Task: estimate the r2SCAN+rVV10 result for HfVSe₄ (P2/m).
Answer: DOS near EF (about ±0.2 eV) 0.346 states/eV per atom, DOS spin polarization near EF 64.32 % and largest local magnetic moment (spin contribution) 1.474 μ_B

Q: What does SCAN give for CuGeSeTe (P4/mmm)?
A: The DOS near EF (about ±0.2 eV) is 0.445 states/eV per atom and the average vF is 6.298 10⁵ m/s.

Task: estimate the revTPSS result for CrNbS4 (P-6m2) (+0.5% biaxial strain in the (0001) plane) (remark: doubtful).
Answer: DOS near EF (about ±0.2 eV) 0.495 states/eV per atom

Q: What does GGA-PBE give for Cr₆RuIrN₂ (P4/mmm) (+2% biaxial strain parallel to (001))?
A: The DOS near EF (about ±0.2 eV) is 1.334 states/eV per atom, the strain energy per atom is 15.63 meV atom⁻¹ and the average in-plane stress (σxx + σyy)/2 (tensile > 0) is 11.05 GPa.

Task: estimate the LDA result for MoN (P6₃/mmc) (+1.6% axial strain along [0001] at fixed cross-section).
Answer: DOS near EF (about ±0.2 eV) 0.392 states/eV per atom

Q: What does LAK give for K₂InAs (P6₃/mmc)?
A: The DOS near EF (about ±0.2 eV) is 0.391 states/eV per atom.

Task: estimate the rev-vdW-DF2 result for IrPt₃Ge₂Si₂ (Pm) (+2% biaxial strain parallel to (001)).
Answer: DOS near EF (about ±0.2 eV) 0.284 states/eV per atom, strain energy per atom 10.58 meV atom⁻¹ and average in-plane stress (σxx + σyy)/2 (tensile > 0) 5.148 GPa

Task: estimate the BLYP result for MnCoNi₂ (Pmmm) (uniaxial strain ε = +0.75% along [010]).
Answer: DOS near EF (about ±0.2 eV) 0.940 states/eV per atom, average vF 2.675 10⁵ m/s, DOS spin polarization near EF -22.59 % and largest local magnetic moment (spin contribution) 3.186 μ_B

Q: What does LDA give for HgSiAsBi (R3m)?
A: The DOS near EF (about ±0.2 eV) is 0.543 states/eV per atom and the average vF is 3.546 10⁵ m/s.

Task: estimate the GGA-PBEsol result for MgCuZn (Imma) (-0.8% biaxial strain parallel to (001)).
Answer: DOS near EF (about ±0.2 eV) 0.235 states/eV per atom, strain energy per atom 1.059 meV atom⁻¹ and average in-plane stress (σxx + σyy)/2 (tensile > 0) -1.411 GPa

Q: What does WC give for Ag3In (P-3m1) (-2.4% biaxial strain in the (0001) plane) (remark: doubtful)?
A: The DOS near EF (about ±0.2 eV) is 0.256 states/eV per atom and the average vF is 12.20 10⁵ m/s.

Q: What does LDA give for CdHg2 (P6/mmm) (remark: doubtful)?
A: The DOS near EF (about ±0.2 eV) is 0.276 states/eV per atom and the average vF is 9.550 10⁵ m/s.

Q: What does GGA-PBEsol give for FeCoPtNi (Pmmm)?
A: The DOS near EF (about ±0.2 eV) is 0.716 states/eV per atom, the DOS spin polarization near EF is -41.25 % and the largest local magnetic moment (spin contribution) is 2.844 μ_B.

Q: What does r²SCAN give for a sheet of VSe2 (remark: doubtful)?
A: The DOS near EF (about ±0.2 eV) is 0.379 states/eV per atom and the largest local magnetic moment (spin contribution) is 1.055 μ_B.

Task: estimate the GGA-PBEsol result for PtNi₃Si₄ (P4/mmm).
Answer: DOS near EF (about ±0.2 eV) 0.315 states/eV per atom

Q: What does r²SCAN give for ScGa₃B₃ (R3m)?
A: The DOS near EF (about ±0.2 eV) is 0.309 states/eV per atom.

Q: What does LDA (VWN) give for HfTi₂MoN₄ (P3m1)?
A: The DOS near EF (about ±0.2 eV) is 0.589 states/eV per atom.

Task: estimate the r²SCAN result for MoP (P6̄m2) (uniaxial strain ε = +0.8% along [112̄0]).
Answer: DOS near EF (about ±0.2 eV) 0.386 states/eV per atom and average vF 6.263 10⁵ m/s

Task: estimate the GGA-PBE result for Ca₂TiRuO₆ (P4/mmm).
Answer: DOS near EF (about ±0.2 eV) 0.353 states/eV per atom

Task: estimate the GGA-PBE result for Fe2IrPd (P4/mmm) (remark: not the ground state).
Answer: DOS near EF (about ±0.2 eV) 1.121 states/eV per atom, average vF 3.045 10⁵ m/s, DOS spin polarization near EF 2.60 % and largest local magnetic moment (spin contribution) 2.731 μ_B

Q: What does GGA-PBE give for Mo₃Fe₃Ge₂ (Pmmm) (uniaxial strain ε = -3% along [100])?
A: The DOS near EF (about ±0.2 eV) is 0.845 states/eV per atom, the DOS spin polarization near EF is -30.31 %, the largest local magnetic moment (spin contribution) is 2.313 μ_B, the strain energy per atom is 3.012 meV atom⁻¹ and the uniaxial stress (+ tensile, − compressive) is -2.487 GPa.

Task: estimate the GGA-PBEsol result for Sr₂NiCoO₆ (P4/mmm) (-3.6% biaxial strain parallel to (100)).
Answer: DOS near EF (about ±0.2 eV) 0.816 states/eV per atom, DOS spin polarization near EF -75.33 %, largest local magnetic moment (spin contribution) 1.735 μ_B, strain energy per atom 28.32 meV atom⁻¹ and average in-plane stress (σxx + σyy)/2 (tensile > 0) -11.85 GPa

Q: What does rev-vdW-DF2 give for MgSn₃S₄ (Pmm2) (pressurized to 4.5 GPa) (remark: doubtful)?
A: The DOS near EF (about ±0.2 eV) is 0.019 states/eV per atom.

Task: estimate the LDA result for VNbC₂ (P6̄m2) (-3% biaxial strain in (0001), no Poisson relaxation).
Answer: DOS near EF (about ±0.2 eV) 0.505 states/eV per atom and average vF 4.078 10⁵ m/s